Simulation summary

[vdW-DF] AuMg2As (#225): atomic volume = 19.9 Å^3/atom
[r²SCAN] Bi3K3Te2SSe3 (#8): maximum phonon frequency at Γ (simulation cell) = 196.7 cm-1, ΔH_mix relative to KBiSSe (R3m) and KBiTeSe (R3m) = 15.58 meV atom⁻¹
[r²SCAN] Cu2Al2SeSTe2 (C2), +1.5% uniaxial strain along [010] (remark: doubtful): static dielectric constant = 9.6
[r²SCAN] Sc2InGaN4 (Cmmm): atomic volume = 11.3 Å^3/atom
[AM05] Al3AuPd5Zr3 (#44) (remark: doubtful: it includes the strain energy of another functional's geometry): ΔH_mix relative to ZrAu2Al (Fm-3m) and ZrPd2Al (Fm-3m) = -0.438 meV atom⁻¹
[r2SCAN-L] CsK2Ag3Sb2 (R-3m): enthalpy of formation = -0.43 eV atom⁻¹
[GGA-PBEsol] AuCaBaAs (#216) (remark: doubtful): mean electronic dielectric constant ε_∞ = 26.78, polarization-averaged long-wavelength refractive index = 5.175
[r²SCAN] SnAlBaH (#156) (remark: doubtful: two programs disagree under PBEsol): hole eff. mass (directional harmonic avg.) = 0.226 m₀
[rMGGAC] AlBAs2 (R3m), -1% uniaxial strain along [1-100]: calculated smallest direct gap = 1.462 eV
[GGA-PBEsol] WSi2C3 (#44), under uniaxial strain of -0.75% in the [001] direction (remark: without LO-TO splitting): maximum zone-center phonon frequency (no LO-TO splitting) = 764 cm-1
[HSE] ScPtPdIn (F-43m): average DOS within approximately ±0.2 eV of the Fermi level = 0.372 states/eV per atom, average electron speed at the Fermi level = 8.553 10⁵ m/s, Voigt–Reuss–Hill shear modulus = 43.50 GPa, polycrystalline Young's modulus (Hill) = 118.4 GPa, elastic stiffness constant C11 = 168.7 GPa, elastic stiffness constant C12 = 128.0 GPa
[r²SCAN] BeHgZn2S4 (R3m), +0.75% uniaxial strain along [1-100]: unit cell dimension a = 3.802 angstrom, unit cell dimension c = 37.99 angstrom, theoretical density = 4.933 g/cm³, average distance from each atom to its closest neighbor = 2.266 angstrom, shortest S–neighbor distance in the first coordination shell = 2.078 angstrom, maximum distance from S to its first-shell neighbors = 2.526 angstrom
[HSE] Ca3PIBr2 (P4/mmm): Debye temperature from elastic constants = 279.1 K
[r²SCAN] Zn3MgHg2S6 (#8) (remark: without LO-TO splitting): maximum zone-center phonon frequency (no LO-TO splitting) = 361 cm-1
[HSE] FrScO2 (P63/mmc): enthalpy of formation = -2.50 eV atom⁻¹
[HSE] tetragonal calcium wolframate, +1.5% shear deformation between [001] and [110]: calculated smallest direct gap = 5.708 eV
[HSE] La2SbSe (#12): average DOS within approximately ±0.4 eV of the Fermi level = 0.369 states/eV per atom
[GGA-PBEsol] AlZr6Ag (#123): lowest optical phonon frequency at Γ (imaginary shown as negative) = 94.05 cm-1, basal-plane resistivity due to electron-phonon scattering at 300 K = 59.08 uOhm cm, c-axis ρ_e-ph at 300 K = 76.29 uOhm cm, electron-phonon coupling strength λ = 0.632, electron mean free path at 300 K = 2.613 nm
[r2SCAN+rVV10] Zr2NiP (Amm2): enthalpy of formation = -1.09 eV atom⁻¹
[PET-OMAD-S (machine-learned potential)] Al2LaSi2 (#164) (remark: without LO-TO splitting): maximum zone-center phonon frequency (no LO-TO splitting) = 362 cm-1
[LDA] GeC2Si5 (I-4) (remark: doubtful: it includes the strain energy of another functional's geometry): ΔH_mix relative to Ge3Si5 (I-42m) and C3Si5 (I-42m) = 36.86 meV atom⁻¹
[GGA-PBEsol] VScBa2O6 (#225): lowest optical phonon frequency at Γ (imaginary shown as negative) = 103.6 cm-1, mean electronic dielectric constant ε_∞ = 6.633, direction-averaged lattice contribution to the thermal conductivity at 300 K = 4.531 W/m-K, orientation-averaged phonon thermal conductivity at 300 K for isotopically pure material = 4.537 W/m-K, polarization-averaged long-wavelength refractive index = 2.575, birefringence (n_e − n_o) = 0.000
[GGA-PBEsol] scandium monoselenide (#194): enthalpy of formation = -1.72 eV atom⁻¹
[PET-OMAD-S (machine-learned potential)] MgSnPbTe3 (Imm2): compression modulus = 41 GPa